Computed values

Ba3HfTi2O9 [P-3m1], Sb substituting for Ti, 1 in 6 by PBEsol (remark: doubtful: the moment doesn't fit the electron count, so bands are partly filled on this k-mesh) -> total magnetization of the cell 0.778 μ_B, largest local spin magnetic moment μ_spin 0.127 μ_B
FrAuCl3 [I4/mmm], Zn_Au center (4-fold site), site fraction 1/8 by PBEsol (remark: doubtful) -> total magnetization of the cell 0.495 μ_B, largest local spin magnetic moment μ_spin 0.079 μ_B
β-GaSe [P63/mmc], Be substituting for Ga, 6.25% Be by HSE06+D3(BJ) (remark: doubtful) -> total magnetization of the cell 0.500 μ_B, largest local spin magnetic moment μ_spin 0.084 μ_B
double perovskite Ba2MoNiO6, Li_i^{×} center, supercell of 40 atoms by r2SCAN+rVV10 (remark: not the ground state) -> total magnetization of the cell 9 μ_B, largest local spin magnetic moment μ_spin 1.698 μ_B
Cu2GaAlO4 [Imm2], Hg_Cu center (site 2 of 3), site fraction 1/8 by r²SCAN -> total magnetization of the cell 1 μ_B, largest local spin magnetic moment μ_spin 0.179 μ_B
La3Si2N3O4 [I-4m2], V_La^{×} center (12-fold site), supercell of 60 atoms by PBEsol (remark: doubtful) -> total magnetization of the cell 0.245 μ_B, largest local spin magnetic moment μ_spin 0.017 μ_B
MgGaAlO4 [Cm], V_Al^{×} center (6-fold site), supercell of 28 atoms by vdW-DF-cx -> total magnetization of the cell 3 μ_B, largest local spin magnetic moment μ_spin 0.639 μ_B
NaCNS [Pnma], P_S center, site fraction 1/8 by AM05 -> total magnetization of the cell 1 μ_B, largest local spin magnetic moment μ_spin 0.313 μ_B
Ti2FeAl3 [P63/mmc], neutral Al vacancy, 36-atom cell by SOGGA (remark: doubtful) -> total magnetization of the cell 0.083 μ_B, largest local spin magnetic moment μ_spin 1.717 μ_B
Ba2OsHO6 [Cm], neutral O vacancy (site 1 of 5), 30-atom cell by r2SCAN+rVV10 (remark: not the ground state) -> total magnetization of the cell 3 μ_B, largest local spin magnetic moment μ_spin 0.434 μ_B
CaPS3 [P21/c], C_P center, site fraction 1/8 by r2SCAN+rVV10 -> total magnetization of the cell 1 μ_B, largest local spin magnetic moment μ_spin 0.226 μ_B
zinc-blende SiGe, Au_Si center, 12.5% Au-doped by HSE06 (remark: doubtful) -> total magnetization of the cell 0.250 μ_B, largest local spin magnetic moment μ_spin 0.034 μ_B